Calculated properties

Q: What does r2SCAN give for a-HfSiO4 with a Nb3Ti overlayer (remark: a learned potential made the glass)?
A: The separated-electrode WF is 3.643 eV and the unrelaxed interfacial separation energy per unit area is 2.372 J m⁻².

Q: What does r2SCAN give for a-ZrO2 with a largely disordered Au3Ba overlayer, with 7 interfacial O atoms per nm² (remark: a learned potential made the glass)?
A: The separated-electrode WF is 3.449 eV.

Task: estimate the r2SCAN result for a-ZrO2 with a MnW overlayer (remark: a learned potential made the glass).
Answer: separated-electrode WF 4.292 eV and unrelaxed interfacial separation energy per unit area 3.176 J m⁻²

Q: What does r2SCAN give for a-Al2O3 with a GaLu overlayer (remark: a learned potential made the glass)?
A: The separated-electrode WF is 3.089 eV and the unrelaxed interfacial separation energy per unit area is 2.437 J m⁻².

Task: estimate the r2SCAN result for a-Al2O3 with a largely disordered AgRu overlayer, with 4.5 interfacial O atoms per nm² (remark: a learned potential made the glass).
Answer: separated-electrode WF 4.968 eV

Q: What does r2SCAN give for a-HfO2 with a MoZn overlayer (remark: a learned potential made the glass)?
A: The separated-electrode WF is 4.017 eV and the unrelaxed interfacial separation energy per unit area is 1.348 J m⁻².

Q: What does r2SCAN give for crystalline YZrN2 on amorphous ZrO2 with 7 O/nm² between them (remark: a learned potential made the glass)?
A: The separated-electrode WF is 3.728 eV.

Q: What does r2SCAN give for crystalline MoC on amorphous HfO2 with 2 O/nm² between them (remark: a learned potential made the glass)?
A: The separated-electrode WF is 5.117 eV and the unrelaxed interfacial separation energy per unit area is 2.703 J m⁻².

Task: estimate the r2SCAN result for a-Al2O3 with a Lu3Cd overlayer (remark: a learned potential made the glass).
Answer: separated-electrode WF 3.111 eV and unrelaxed interfacial separation energy per unit area 3.396 J m⁻²

Q: What does r2SCAN give for largely disordered Lu3Ru on amorphous HfO2 (remark: a learned potential made the glass)?
A: The separated-electrode WF is 3.071 eV and the unrelaxed interfacial separation energy per unit area is 4.253 J m⁻².

Q: What does r2SCAN give for a-ZrO2 with a crystalline AlMo overlayer (remark: a learned potential made the glass)?
A: The separated-electrode WF is 4.047 eV and the unrelaxed interfacial separation energy per unit area is 2.708 J m⁻².

Q: What does r2SCAN give for a-Al2O3 with a largely disordered Pt3Lu overlayer, with 2 interfacial O atoms per nm² (remark: a learned potential made the glass)?
A: The separated-electrode WF is 3.792 eV and the unrelaxed interfacial separation energy per unit area is 2.997 J m⁻².

Task: estimate the r2SCAN result for a-ZrO2 with a largely disordered TcY overlayer, with 2 interfacial O atoms per nm² (remark: a learned potential made the glass).
Answer: separated-electrode WF 3.281 eV and unrelaxed interfacial separation energy per unit area 4.315 J m⁻²

Task: estimate the r2SCAN result for a-Al2O3 with a largely disordered NiPb overlayer, with 2 interfacial O atoms per nm² (remark: a learned potential made the glass).
Answer: separated-electrode WF 4.167 eV and unrelaxed interfacial separation energy per unit area 1.021 J m⁻²

Q: What does r2SCAN give for crystalline HfTaC2 on amorphous HfO2 (remark: a learned potential made the glass)?
A: The separated-electrode WF is 3.174 eV and the unrelaxed interfacial separation energy per unit area is 2.042 J m⁻².

Q: What does r2SCAN give for a-HfSiO4 with a Ni3Al overlayer (remark: a learned potential made the glass)?
A: The separated-electrode WF is 4.327 eV and the unrelaxed interfacial separation energy per unit area is 1.201 J m⁻².

Q: What does r2SCAN give for a-Al2O3 with a crystalline Mo3ScN4 overlayer (remark: a learned potential made the glass)?
A: The separated-electrode WF is 3.170 eV and the unrelaxed interfacial separation energy per unit area is 1.556 J m⁻².

Task: estimate the r2SCAN result for a-Al2O3 with a crystalline Ru3Pt overlayer, with 7 interfacial O atoms per nm² (remark: a learned potential made the glass).
Answer: separated-electrode WF 6.175 eV and unrelaxed interfacial separation energy per unit area 1.215 J m⁻²

Q: What does r2SCAN give for MoSi on amorphous Al2O3 (remark: a learned potential made the glass)?
A: The separated-electrode WF is 4.425 eV and the unrelaxed interfacial separation energy per unit area is 1.087 J m⁻².

Task: estimate the r2SCAN result for largely disordered Ca3Pd on amorphous HfO2 with 2 O/nm² between them (remark: a learned potential made the glass).
Answer: separated-electrode WF 2.949 eV and unrelaxed interfacial separation energy per unit area 3.152 J m⁻²

Task: estimate the r2SCAN result for crystalline Zr3VN4 on amorphous Al2O3 with 7 O/nm² between them (remark: a learned potential made the glass).
Answer: separated-electrode WF 4.494 eV

Task: estimate the r2SCAN result for a-Al2O3 with a crystalline Tc3Ir overlayer, with 2 interfacial O atoms per nm² (remark: a learned potential made the glass).
Answer: separated-electrode WF 5.263 eV and unrelaxed interfacial separation energy per unit area 1.942 J m⁻²

Task: estimate the r2SCAN result for Ti3Al on amorphous HfO2 (remark: a learned potential made the glass).
Answer: separated-electrode WF 3.554 eV and unrelaxed interfacial separation energy per unit area 3.651 J m⁻²

Task: estimate the r2SCAN result for crystalline W3Ir on amorphous Al2O3 with 7 O/nm² between them (remark: a learned potential made the glass).
Answer: separated-electrode WF 5.375 eV and unrelaxed interfacial separation energy per unit area 1.705 J m⁻²

Task: estimate the r2SCAN result for a-HfO2 with a MoPt overlayer (remark: a learned potential made the glass).
Answer: separated-electrode WF 4.318 eV and unrelaxed interfacial separation energy per unit area 2.445 J m⁻²

Task: estimate the r2SCAN result for a-ZrO2 with a crystalline AlV overlayer, with 7 interfacial O atoms per nm² (remark: a learned potential made the glass).
Answer: separated-electrode WF 4.488 eV and unrelaxed interfacial separation energy per unit area 2.694 J m⁻²

Task: estimate the r2SCAN result for a-ZrO2 with a largely disordered Ti3Ni overlayer, with 4.5 interfacial O atoms per nm² (remark: a learned potential made the glass).
Answer: separated-electrode WF 3.647 eV

Q: What does r2SCAN give for a-HfO2 with a PdTa overlayer (remark: a learned potential made the glass)?
A: The separated-electrode WF is 4.174 eV and the unrelaxed interfacial separation energy per unit area is 2.438 J m⁻².

Task: estimate the r2SCAN result for largely disordered PdSc on amorphous HfSiO4 (remark: a learned potential made the glass).
Answer: separated-electrode WF 3.089 eV and unrelaxed interfacial separation energy per unit area 2.872 J m⁻²

Task: estimate the r2SCAN result for a-HfO2 with a crystalline Mo3Pt overlayer (remark: a learned potential made the glass).
Answer: separated-electrode WF 4.089 eV and unrelaxed interfacial separation energy per unit area 3.017 J m⁻²

Q: What does r2SCAN give for a-HfO2 with a crystalline HfMoC2 overlayer, with 7 interfacial O atoms per nm² (remark: a learned potential made the glass)?
A: The separated-electrode WF is 5.228 eV.

Task: estimate the r2SCAN result for a-Al2O3 with a Pb3W overlayer (remark: a learned potential made the glass).
Answer: separated-electrode WF 3.934 eV and unrelaxed interfacial separation energy per unit area 0.272 J m⁻²